Relaxed structures from a DFT study of these cases:
- bis(ethylcyclopentadienyl)ruthenium adsorbed on a full inhibitor layer of (dimethylamino)trimethylsilane (bound by SiMe3(NMe2) → SiC3H9* + C2H6N*; 1.1 per nm²) on Mo(110), with half a layer of O in threefold hollows (2×1)
- the reaction Ru(EtCp)2 → C14H17Ru* + H* (by C-H scission, on the surface's metal atoms; Ru(EtCp)2 = bis(ethylcyclopentadienyl)ruthenium) at a full inhibitor layer of (dimethylamino)trimethylsilane (bound by SiMe3(NMe2) → SiC3H9* + C2H6N*; 1.1 per nm²) on Mo(110), with half a layer of O in threefold hollows (2×1)
- the reaction [C2H6N]* + Ru(EtCp)2 → EtCp* + [C2H6N]Ru(EtCp) (Ru(EtCp)2 = bis(ethylcyclopentadienyl)ruthenium) at a full inhibitor layer of (dimethylamino)trimethylsilane (bound by SiMe3(NMe2) → SiC3H9* + C2H6N*; 1.1 per nm²) on Mo(110), with half a layer of O in threefold hollows (2×1)
- bis(ethylcyclopentadienyl)ruthenium adsorbed on a full inhibitor layer of (dimethylamino)trimethylsilane (bound by SiMe3(NMe2) → SiC3H9* + C2H6N*; 1.1 per nm²), less one molecule per cell, on Mo(110), with half a layer of O in threefold hollows (2×1)
- the reaction Ru(EtCp)2 → C14H17Ru* + H* (by C-H scission, on the surface's metal atoms; Ru(EtCp)2 = bis(ethylcyclopentadienyl)ruthenium) at a full inhibitor layer of (dimethylamino)trimethylsilane (bound by SiMe3(NMe2) → SiC3H9* + C2H6N*; 1.1 per nm²), less one molecule per cell, on Mo(110), with half a layer of O in threefold hollows (2×1)

They can include metastable forms and reference structures, such as a clean host or a free molecule. Learned potentials proposed many of the starting structures, and made any amorphous part.

A slab (C24H48Mo104N2O13RuSi2), relaxed in r2SCAN+rVV10 with the first 52 atoms held:
194
Lattice="13.7045 0 0 -5.4097 13.2607 0 0 0 30" pbc="T T F"
Mo 2.164 0.51 6
Mo 9.016 0.51 6
Mo -0.361 1.53 6
Mo 6.492 1.53 6
Mo 3.967 2.55 6
Mo 10.819 2.55 6
Mo 1.443 3.57 6
Mo 8.295 3.57 6
Mo -1.082 4.59 6
Mo 5.77 4.59 6
Mo 3.246 5.61 6
Mo 10.098 5.61 6
Mo 0.721 6.63 6
Mo 7.573 6.63 6
Mo -1.803 7.65 6
Mo 5.049 7.65 6
Mo 2.525 8.671 6
Mo 9.377 8.671 6
Mo 0 9.691 6
Mo 6.852 9.691 6
Mo -2.525 10.711 6
Mo 4.328 10.711 6
Mo 1.803 11.731 6
Mo 8.655 11.731 6
Mo -0.721 12.751 6
Mo 6.131 12.751 6
Mo 0 0 8.223
Mo 6.852 0 8.223
Mo 4.328 1.02 8.223
Mo 11.18 1.02 8.223
Mo 1.803 2.04 8.223
Mo 8.655 2.04 8.223
Mo -0.721 3.06 8.223
Mo 6.131 3.06 8.223
Mo 3.606 4.08 8.223
Mo 10.459 4.08 8.223
Mo 1.082 5.1 8.223
Mo 7.934 5.1 8.223
Mo -1.443 6.12 8.223
Mo 5.41 6.12 8.223
Mo 2.885 7.14 8.223
Mo 9.737 7.14 8.223
Mo 0.361 8.161 8.223
Mo 7.213 8.161 8.223
Mo -2.164 9.181 8.223
Mo 4.688 9.181 8.223
Mo 2.164 10.201 8.223
Mo 9.016 10.201 8.223
Mo -0.361 11.221 8.223
Mo 6.492 11.221 8.223
Mo -2.885 12.241 8.223
Mo 3.967 12.241 8.223
Mo 2.192 0.516 10.434
Mo -0.332 1.547 10.419
Mo 8.333 3.563 10.45
Mo 5.797 4.588 10.407
Mo 3.268 5.605 10.428
Mo 0.746 6.636 10.433
Mo -1.776 7.658 10.42
Mo 6.884 9.691 10.445
Mo 4.355 10.704 10.409
Mo 1.82 11.728 10.43
Mo -0.702 12.747 10.432
Mo 9.02 0.495 10.49
Mo 6.518 1.526 10.489
Mo 3.974 2.543 10.482
Mo 10.816 2.558 10.459
Mo 1.459 3.566 10.486
Mo -1.081 4.596 10.481
Mo 10.113 5.626 10.459
Mo 7.577 6.621 10.482
Mo 5.076 7.646 10.478
Mo 2.529 8.666 10.486
Mo 9.375 8.69 10.453
Mo 0.013 9.682 10.481
Mo -2.528 10.715 10.49
Mo 8.67 11.751 10.467
Mo 6.14 12.752 10.467
Mo 0.159 0.025 12.607
Mo 11.322 1.031 12.599
Mo 6.241 3.078 12.612
Mo 3.788 4.096 12.59
Mo 1.218 5.15 12.641
Mo -1.293 6.128 12.631
Mo 9.896 7.13 12.573
Mo 4.799 9.196 12.607
Mo 2.325 10.226 12.602
Mo 6.454 11.244 12.649
Mo -0.24 11.259 12.623
Mo 6.809 0.01 12.706
Mo 4.299 1.038 12.681
Mo 1.778 2.042 12.716
Mo -0.737 3.081 12.665
Mo 7.889 5.132 12.654
Mo 5.358 6.116 12.68
Mo 2.836 7.172 12.682
Mo 0.327 8.176 12.696
Mo -2.193 9.197 12.674
Mo 3.897 12.239 12.68
Mo -2.755 12.252 12.66
Mo 8.763 2.073 12.772
Mo 10.407 4.051 12.785
Mo 7.318 8.19 12.757
Mo 8.953 10.174 12.79
O 5.93 1.466 13.832
O 0.891 3.522 13.803
O -1.598 4.535 13.831
O 9.503 5.595 13.812
O 4.483 7.583 13.809
O -0.561 9.643 13.809
O 8.055 11.752 13.815
O 5.543 12.655 13.789
O 8.425 0.365 13.888
O 6.961 6.485 13.869
O -3.056 10.643 13.85
O 3.363 2.513 14.075
O 1.89 8.615 14.082
N 9.709 2.89 14.518
N 8.221 9.003 14.517
H 11.584 1.866 14.652
H 10.099 8.007 14.742
H 6.46 10.12 14.999
H 7.973 4.005 15.057
C 10.704 2.136 15.272
C 9.209 8.293 15.326
C 8.779 3.432 15.517
C 7.189 9.45 15.463
H 5.165 4.51 15.647
H 10.286 1.212 15.68
H -0.37 0.988 15.782
Si 3.55 2.61 15.769
H 8.784 7.379 15.755
Si 1.739 8.713 15.778
H 2.219 11.151 15.794
H 5.998 2.958 15.853
H 0.411 6.613 15.902
H -0.642 8.037 15.938
H 6.649 8.578 15.856
H 0.477 10.844 15.914
H 8.84 11.743 15.887
H 4.546 0.371 16.028
H 2.775 0.278 16.088
H 8.33 2.607 16.084
H 11.127 2.746 16.081
C 5.122 3.536 16.145
H 2.151 4.606 16.108
H 9.581 8.944 16.126
H 9.311 4.096 16.208
H 4.168 8.718 16.232
C 1.461 10.495 16.235
H 1.164 3.154 16.272
H 3.544 7.072 16.269
C 0.31 7.632 16.288
H 7.639 9.998 16.298
H 4.845 12.111 16.293
C 3.643 0.866 16.394
C 2.14 3.582 16.491
C 3.32 8.105 16.543
C 0.017 0.5 16.666
C -4.911 12.419 16.727
H -2.45 10.735 16.814
H 5.177 3.718 17.223
H 1.529 10.611 17.322
C 5.102 12.101 17.344
H 0.27 7.567 17.38
H 3.666 0.858 17.488
H 2.269 3.624 17.578
H 3.237 8.167 17.632
H 5.836 10.009 17.685
C -2.405 10.736 17.907
H 10.022 0.923 18.017
C 0.154 1.075 17.967
C 5.643 10.998 18.072
C -4.472 12.151 18.061
Ru 7.088 12.642 18.08
H -1.939 9.802 18.229
H 9.285 10.029 18.22
H -1.757 11.562 18.207
H -0.12 2.08 18.252
C 4.989 13.199 18.251
C -3.805 10.889 18.51
C 0.726 0.084 18.823
C 5.876 11.402 19.424
C 5.466 12.771 19.529
H -3.751 10.873 19.602
H 0.961 0.21 19.87
H 7.009 9.739 20.076
H 10.923 0.121 20.417
C 6.373 10.511 20.519
H 5.516 9.984 20.958
H 7.988 11.772 21.204
C 7.133 11.238 21.621
H 6.498 11.967 22.127
H 7.494 10.536 22.374

A slab (C24H48Mo104N2O13RuSi2), relaxed in r2SCAN+rVV10 with the first 52 atoms held:
194
Lattice="13.7045 0 0 -5.4097 13.2607 0 0 0 30" pbc="T T F"
Mo 2.164 0.51 6
Mo 9.016 0.51 6
Mo -0.361 1.53 6
Mo 6.492 1.53 6
Mo 3.967 2.55 6
Mo 10.819 2.55 6
Mo 1.443 3.57 6
Mo 8.295 3.57 6
Mo -1.082 4.59 6
Mo 5.77 4.59 6
Mo 3.246 5.61 6
Mo 10.098 5.61 6
Mo 0.721 6.63 6
Mo 7.573 6.63 6
Mo -1.803 7.65 6
Mo 5.049 7.65 6
Mo 2.525 8.671 6
Mo 9.377 8.671 6
Mo 0 9.691 6
Mo 6.852 9.691 6
Mo -2.525 10.711 6
Mo 4.328 10.711 6
Mo 1.803 11.731 6
Mo 8.655 11.731 6
Mo -0.721 12.751 6
Mo 6.131 12.751 6
Mo 0 0 8.223
Mo 6.852 0 8.223
Mo 4.328 1.02 8.223
Mo 11.18 1.02 8.223
Mo 1.803 2.04 8.223
Mo 8.655 2.04 8.223
Mo -0.721 3.06 8.223
Mo 6.131 3.06 8.223
Mo 3.606 4.08 8.223
Mo 10.459 4.08 8.223
Mo 1.082 5.1 8.223
Mo 7.934 5.1 8.223
Mo -1.443 6.12 8.223
Mo 5.41 6.12 8.223
Mo 2.885 7.14 8.223
Mo 9.737 7.14 8.223
Mo 0.361 8.161 8.223
Mo 7.213 8.161 8.223
Mo -2.164 9.181 8.223
Mo 4.688 9.181 8.223
Mo 2.164 10.201 8.223
Mo 9.016 10.201 8.223
Mo -0.361 11.221 8.223
Mo 6.492 11.221 8.223
Mo -2.885 12.241 8.223
Mo 3.967 12.241 8.223
Mo 2.191 0.516 10.434
Mo -0.332 1.547 10.419
Mo 8.333 3.564 10.45
Mo 5.797 4.588 10.407
Mo 3.268 5.604 10.429
Mo 0.747 6.635 10.433
Mo -1.776 7.658 10.419
Mo 6.883 9.691 10.445
Mo 4.355 10.704 10.409
Mo 1.82 11.728 10.43
Mo -0.702 12.747 10.432
Mo 9.02 0.495 10.49
Mo 6.518 1.526 10.489
Mo 3.974 2.542 10.483
Mo 10.815 2.558 10.459
Mo 1.459 3.565 10.486
Mo -1.081 4.596 10.481
Mo 10.112 5.626 10.459
Mo 7.576 6.621 10.482
Mo 5.075 7.646 10.478
Mo 2.529 8.665 10.486
Mo 9.375 8.69 10.453
Mo 0.013 9.682 10.48
Mo -2.528 10.714 10.49
Mo 8.669 11.751 10.467
Mo 6.14 12.752 10.467
Mo 0.159 0.026 12.607
Mo 11.321 1.031 12.599
Mo 6.24 3.078 12.613
Mo 3.789 4.096 12.592
Mo 1.217 5.149 12.641
Mo -1.294 6.128 12.63
Mo 9.896 7.132 12.573
Mo 4.798 9.196 12.608
Mo 2.325 10.226 12.603
Mo 6.454 11.244 12.65
Mo -0.239 11.259 12.622
Mo 6.809 0.01 12.706
Mo 4.3 1.038 12.68
Mo 1.777 2.042 12.716
Mo -0.739 3.081 12.666
Mo 7.888 5.133 12.654
Mo 5.358 6.117 12.681
Mo 2.836 7.171 12.682
Mo 0.327 8.176 12.694
Mo -2.193 9.197 12.673
Mo 3.896 12.239 12.68
Mo -2.755 12.253 12.659
Mo 8.763 2.074 12.772
Mo 10.406 4.053 12.784
Mo 7.318 8.191 12.757
Mo 8.953 10.175 12.789
O 5.93 1.466 13.832
O 0.891 3.523 13.803
O -1.599 4.535 13.831
O 9.503 5.596 13.811
O 4.483 7.584 13.81
O -0.561 9.643 13.808
O -3.055 10.644 13.849
O 8.056 11.753 13.816
O 5.543 12.657 13.789
O 8.425 0.366 13.888
O 6.961 6.486 13.869
O 3.361 2.509 14.076
O 1.889 8.611 14.082
N 9.706 2.895 14.518
N 8.223 9.004 14.517
H 11.578 1.866 14.657
H 10.1 8.005 14.737
H 6.473 10.135 15.008
H 7.961 3.999 15.051
C 10.704 2.151 15.277
C 9.211 8.291 15.324
C 8.774 3.439 15.514
C 7.191 9.449 15.465
H 10.285 1.235 15.703
H 5.161 4.476 15.677
H -0.367 1.024 15.809
Si 3.537 2.586 15.772
H 8.785 7.376 15.752
H 6.639 8.577 15.843
Si 1.731 8.694 15.778
H 2.212 11.13 15.819
H 5.987 2.919 15.875
H 0.41 6.589 15.888
H -0.649 8.009 15.919
H 0.47 10.823 15.921
H 8.803 11.766 15.895
H 2.757 0.248 16.023
H 4.529 0.344 16.036
H 8.334 2.616 16.091
H 11.132 2.772 16.074
H 2.147 4.585 16.134
H 9.585 8.94 16.124
C 5.111 3.498 16.167
H 9.301 4.116 16.196
H 4.16 8.685 16.23
C 1.451 10.472 16.249
H 1.151 3.136 16.266
H 3.528 7.043 16.262
C 0.302 7.607 16.275
H 7.643 9.978 16.31
H 4.769 12.241 16.255
C 3.611 0.832 16.374
C 2.127 3.554 16.499
C 3.309 8.076 16.541
C -0.009 0.517 16.694
C -4.955 12.43 16.743
H -2.496 10.739 16.86
H 5.161 3.672 17.247
H 1.509 10.579 17.337
C 5.028 12.184 17.304
H 0.256 7.54 17.366
H 3.589 0.804 17.468
H 2.248 3.576 17.587
H 3.229 8.134 17.63
H 5.716 10.066 17.55
C 0.113 1.073 18.004
C -2.482 10.71 17.953
C 5.545 11.039 17.982
H 9.977 0.978 18.071
C -4.541 12.139 18.08
Ru 7.023 12.653 18.073
H 9.196 10.015 18.2
H -0.145 2.08 18.296
H -2.035 9.762 18.262
H -1.833 11.52 18.293
C 4.932 13.241 18.26
C -3.896 10.863 18.522
C 0.659 0.063 18.855
C 5.779 11.375 19.351
C 5.393 12.745 19.518
H -3.87 10.826 19.615
H 0.884 0.174 19.905
H 6.876 9.663 19.927
H 10.847 0.048 20.436
C 6.254 10.426 20.404
H 5.387 9.895 20.818
H 7.888 11.628 21.146
C 7.027 11.086 21.539
H 6.404 11.799 22.082
H 7.379 10.343 22.255

A slab (C10H30Mo104N2O13Si2), relaxed in r2SCAN+rVV10 with the first 52 atoms held:
161
Lattice="13.7045 0 0 -5.4097 13.2607 0 0 0 25" pbc="T T F"
Mo 2.164 0.51 6
Mo 9.016 0.51 6
Mo -0.361 1.53 6
Mo 6.492 1.53 6
Mo 3.967 2.55 6
Mo 10.819 2.55 6
Mo 1.443 3.57 6
Mo 8.295 3.57 6
Mo -1.082 4.59 6
Mo 5.77 4.59 6
Mo 3.246 5.61 6
Mo 10.098 5.61 6
Mo 0.721 6.63 6
Mo 7.573 6.63 6
Mo -1.803 7.65 6
Mo 5.049 7.65 6
Mo 2.525 8.671 6
Mo 9.377 8.671 6
Mo 0 9.691 6
Mo 6.852 9.691 6
Mo -2.525 10.711 6
Mo 4.328 10.711 6
Mo 1.803 11.731 6
Mo 8.655 11.731 6
Mo -0.721 12.751 6
Mo 6.131 12.751 6
Mo 0 0 8.223
Mo 6.852 0 8.223
Mo 4.328 1.02 8.223
Mo 11.18 1.02 8.223
Mo 1.803 2.04 8.223
Mo 8.655 2.04 8.223
Mo -0.721 3.06 8.223
Mo 6.131 3.06 8.223
Mo 3.606 4.08 8.223
Mo 10.459 4.08 8.223
Mo 1.082 5.1 8.223
Mo 7.934 5.1 8.223
Mo -1.443 6.12 8.223
Mo 5.41 6.12 8.223
Mo 2.885 7.14 8.223
Mo 9.737 7.14 8.223
Mo 0.361 8.161 8.223
Mo 7.213 8.161 8.223
Mo -2.164 9.181 8.223
Mo 4.688 9.181 8.223
Mo 2.164 10.201 8.223
Mo 9.016 10.201 8.223
Mo -0.361 11.221 8.223
Mo 6.492 11.221 8.223
Mo -2.885 12.241 8.223
Mo 3.967 12.241 8.223
Mo 2.17 0.511 10.417
Mo -0.328 1.534 10.42
Mo 3.979 2.571 10.441
Mo 5.796 4.591 10.407
Mo 3.254 5.592 10.433
Mo 0.729 6.641 10.417
Mo -1.779 7.656 10.421
Mo 9.367 8.679 10.447
Mo 6.881 9.689 10.44
Mo 4.352 10.694 10.415
Mo 1.823 11.731 10.428
Mo 9.025 0.492 10.484
Mo 6.524 1.538 10.485
Mo 10.829 2.565 10.465
Mo 1.446 3.567 10.471
Mo 8.335 3.566 10.469
Mo -1.078 4.596 10.483
Mo 10.114 5.622 10.466
Mo 7.576 6.616 10.485
Mo 5.07 7.637 10.474
Mo 2.524 8.661 10.485
Mo 0.015 9.692 10.489
Mo -2.525 10.71 10.503
Mo 8.659 11.741 10.458
Mo -0.719 12.761 10.478
Mo 6.139 12.752 10.471
Mo 0.182 0.022 12.632
Mo 4.311 0.981 12.628
Mo 11.32 1.054 12.607
Mo 1.849 2.048 12.64
Mo 6.13 3.053 12.634
Mo 3.703 4.092 12.571
Mo -1.287 6.118 12.638
Mo 9.883 7.13 12.568
Mo 2.813 7.174 12.649
Mo 4.822 9.191 12.598
Mo 2.278 10.246 12.614
Mo 6.892 0.009 12.665
Mo -0.768 3.017 12.66
Mo 7.878 5.122 12.663
Mo 1.202 5.192 12.675
Mo 5.357 6.112 12.674
Mo 0.3 8.174 12.706
Mo -2.197 9.195 12.666
Mo -0.162 11.235 12.676
Mo 6.457 11.251 12.654
Mo 3.916 12.237 12.68
Mo -2.857 12.254 12.672
Mo 8.787 2.097 12.777
Mo 10.425 4.056 12.823
Mo 7.289 8.193 12.762
Mo 8.936 10.168 12.782
O 5.923 1.424 13.807
O 2.02 3.733 13.791
O -1.459 4.48 13.848
O 9.505 5.593 13.815
O 4.446 7.588 13.794
O -3.101 10.586 13.836
O 8.061 11.75 13.836
O 5.566 12.692 13.783
O 8.458 0.385 13.884
O 6.945 6.485 13.868
O -0.598 9.597 13.851
O 1.888 8.581 14.076
O -1.338 12.615 14.087
N 8.194 9.023 14.516
N 9.658 2.921 14.553
H 10.062 8.007 14.734
H 11.497 1.853 14.767
H 7.891 4.034 15.01
H 6.434 10.138 14.987
C 9.177 8.3 15.322
C 10.617 2.166 15.356
C 8.678 3.461 15.506
C 7.23 9.574 15.479
H 4.049 2.044 15.7
H 8.742 7.39 15.749
H 10.158 1.267 15.78
H 2.413 1.378 15.807
H 1.805 5.929 15.797
H 3.513 6.396 15.783
Si 2.033 8.406 15.764
H 0.924 11.76 15.826
Si -1.313 12.816 15.776
H 4.3 9.357 15.905
H 6.46 0.244 16.02
H 8.2 2.637 16.049
H 6.762 8.756 16.041
H 3.091 10.646 15.969
H 9.559 8.945 16.121
C 3.443 1.257 16.155
H 11.02 2.796 16.158
H 9.172 4.126 16.224
C 2.529 6.658 16.172
H -0.377 8.053 16.198
H 7.733 10.251 16.178
C 3.323 9.632 16.307
H -2.103 10.525 16.284
H -3.445 11.665 16.253
C 0.463 12.629 16.304
H 0.037 9.752 16.396
C 0.39 8.737 16.568
C -2.405 11.535 16.563
H 3.443 1.418 17.238
H 2.555 6.553 17.262
H 3.4 9.654 17.397
H 0.536 12.491 17.386
H 0.491 8.583 17.647
H -2.351 11.63 17.652

A slab (C24H48Mo104N2O13RuSi2), relaxed in r2SCAN+rVV10 with the first 52 atoms held:
194
Lattice="13.7045 0 0 -5.4097 13.2607 0 0 0 30" pbc="T T F"
Mo 2.164 0.51 6
Mo 9.016 0.51 6
Mo -0.361 1.53 6
Mo 6.492 1.53 6
Mo 3.967 2.55 6
Mo 10.819 2.55 6
Mo 1.443 3.57 6
Mo 8.295 3.57 6
Mo -1.082 4.59 6
Mo 5.77 4.59 6
Mo 3.246 5.61 6
Mo 10.098 5.61 6
Mo 0.721 6.63 6
Mo 7.573 6.63 6
Mo -1.803 7.65 6
Mo 5.049 7.65 6
Mo 2.525 8.671 6
Mo 9.377 8.671 6
Mo 0 9.691 6
Mo 6.852 9.691 6
Mo -2.525 10.711 6
Mo 4.328 10.711 6
Mo 1.803 11.731 6
Mo 8.655 11.731 6
Mo -0.721 12.751 6
Mo 6.131 12.751 6
Mo 0 0 8.223
Mo 6.852 0 8.223
Mo 4.328 1.02 8.223
Mo 11.18 1.02 8.223
Mo 1.803 2.04 8.223
Mo 8.655 2.04 8.223
Mo -0.721 3.06 8.223
Mo 6.131 3.06 8.223
Mo 3.606 4.08 8.223
Mo 10.459 4.08 8.223
Mo 1.082 5.1 8.223
Mo 7.934 5.1 8.223
Mo -1.443 6.12 8.223
Mo 5.41 6.12 8.223
Mo 2.885 7.14 8.223
Mo 9.737 7.14 8.223
Mo 0.361 8.161 8.223
Mo 7.213 8.161 8.223
Mo -2.164 9.181 8.223
Mo 4.688 9.181 8.223
Mo 2.164 10.201 8.223
Mo 9.016 10.201 8.223
Mo -0.361 11.221 8.223
Mo 6.492 11.221 8.223
Mo -2.885 12.241 8.223
Mo 3.967 12.241 8.223
Mo 2.177 0.519 10.435
Mo 3.979 2.564 10.438
Mo 5.806 4.594 10.383
Mo 3.251 5.595 10.413
Mo 0.723 6.638 10.411
Mo -1.778 7.658 10.423
Mo 9.372 8.686 10.445
Mo 6.889 9.696 10.436
Mo 4.354 10.693 10.404
Mo 1.82 11.725 10.414
Mo 9.026 0.48 10.46
Mo 6.518 1.533 10.478
Mo -0.336 1.557 10.483
Mo 10.838 2.573 10.485
Mo 1.422 3.56 10.492
Mo 8.327 3.56 10.451
Mo -1.084 4.601 10.498
Mo 10.117 5.62 10.468
Mo 7.579 6.62 10.469
Mo 5.071 7.641 10.462
Mo 2.522 8.657 10.475
Mo 0.011 9.683 10.487
Mo -2.523 10.711 10.512
Mo 8.667 11.749 10.461
Mo -0.724 12.762 10.477
Mo 6.139 12.761 10.482
Mo 3.769 4.113 12.532
Mo 11.281 1.072 12.639
Mo 6.129 3.056 12.626
Mo 7.864 5.133 12.634
Mo 1.202 5.167 12.643
Mo -1.281 6.084 12.633
Mo 9.87 7.142 12.566
Mo 2.832 7.193 12.622
Mo 4.824 9.198 12.588
Mo 2.282 10.231 12.6
Mo 6.446 11.244 12.647
Mo -5.184 13.229 12.633
Mo 1.473 13.253 12.644
Mo 4.312 0.979 12.657
Mo 1.9 2.067 12.671
Mo 8.746 2.089 12.737
Mo 5.365 6.133 12.652
Mo 0.31 8.169 12.703
Mo 7.303 8.193 12.744
Mo -2.192 9.191 12.673
Mo -0.148 11.219 12.66
Mo -2.834 12.246 12.706
Mo 3.915 12.23 12.655
Mo 10.374 4.046 12.836
Mo 8.942 10.177 12.791
Mo -0.787 2.999 13.053
H 12.858 1.231 13.696
O 2.191 3.841 13.732
O 5.941 1.423 13.805
O 9.47 5.62 13.793
O 4.46 7.599 13.78
O 8.03 11.704 13.848
O 5.529 12.666 13.783
O 8.444 0.361 13.855
O -1.709 4.635 13.92
O 6.941 6.494 13.854
O -0.587 9.583 13.855
O -3.095 10.585 13.859
O 1.91 8.561 14.069
O -1.281 12.586 14.117
N 8.218 8.988 14.504
N 9.416 2.961 14.555
H 10.105 8 14.717
H 7.693 4.204 14.889
H 11.119 1.745 14.959
H 6.45 10.085 15
H 1.893 1.843 15.17
C -0.098 2.919 15.165
C 9.212 8.276 15.304
C 10.188 2.081 15.425
C 8.403 3.568 15.427
H 1.226 11.381 15.428
H 3.435 6.167 15.484
C 7.206 9.45 15.467
H 9.598 1.198 15.687
C 1.152 2.434 15.701
H 8.792 7.357 15.726
Si 2.115 8.283 15.74
H 1.733 5.815 15.846
Si -0.966 12.536 15.788
H 1.446 13.098 15.759
H 4.288 1.763 15.938
H 7.82 2.779 15.919
H 6.698 8.58 15.904
H 3.326 10.451 15.944
C 2.562 6.501 16.046
H 4.435 9.074 15.984
H 8.621 12.118 16.029
C 0.855 12.218 16.025
H 6.036 12.774 16.027
H 9.583 8.924 16.108
H -1.857 10.241 16.104
H 12.026 4.089 16.239
H 8.883 4.188 16.193
H -0.294 7.999 16.208
H 10.49 2.6 16.337
C -0.717 3.598 16.277
C 3.461 9.433 16.32
H 7.673 10.028 16.271
H 0.196 9.669 16.476
H -3.071 11.461 16.471
C 4.027 0.908 16.565
C 0.507 8.635 16.595
C -2.013 11.213 16.567
H 2.967 0.954 16.81
C 8.111 12.617 16.838
C 6.728 12.978 16.832
Ru -0.292 1.53 16.966
C 1.339 2.922 17.037
H 2.806 6.4 17.109
H 1.047 11.984 17.077
C 0.147 3.613 17.417
H 3.474 9.482 17.413
H 4.588 1 17.501
H -1.774 11.141 17.633
H 9.754 0.69 17.736
H 2.205 2.773 17.665
H 0.618 8.428 17.663
H -0.524 6.241 17.961
C 11.83 0.379 18.06
C -5.033 13.058 18.073
H -4.008 12.935 18.389
H 10.639 2.901 18.531
H 1.129 6.013 18.524
C 10.467 0.746 18.561
C -0.133 4.258 18.739
C 0.087 5.769 18.732
C 13.044 0.446 18.816
H -1.169 4.052 19.019
C 10.379 2.109 19.235
H 4.746 13.234 19.276
H 0.494 3.791 19.504
H 9.371 2.297 19.61
H -0.181 6.209 19.695
H 13.154 0.882 19.799
H 11.068 2.181 20.079
